heavily cerium-doped In₂O₃ (Ia-3) with 6.25% indium-site substitution (1.9×10²¹ cm⁻³), neutral dopants periodically arranged on sites of symmetry 2 with 6-fold oxygen coordination, undoped lattice constants from r2SCAN, SOC omitted
functional: HSE06 on r2SCAN geometries
remark: not checked against measurements; another form is close in energy, and other methods may prefer it; dopant states pin the Fermi level, so the carrier count is an estimate
projection of the CBM state onto Ce: 0.7 %
conduction band edge spin splitting (minority minus majority): 0.007 eV